Calculated properties

Q: What does RPBE//r2SCAN+rVV10 give for the etch step (*O)3Si(OH) + H2O(g) → (*O)2Si(OH)2 + *OH (H2O breaking the Si-O back bond) on amorphous SiO2 with 1.4 free OH per nm² (at the Si that starts bonded to O at 1.62, O at 1.63, O at 1.65 and O at 1.66 Å, whose 1.66 Å bond breaks, 1.45 nm² cell) (remark: not checked against measurements; one patch of a glass that a learned potential made; one site of one small amorphous model; the surface is metastable, as it has a lower form)?
A: The adsorption energy before reaction (negative if bound) is -0.07 eV and the reaction energy (from the separated reactants to the product) is -0.97 eV.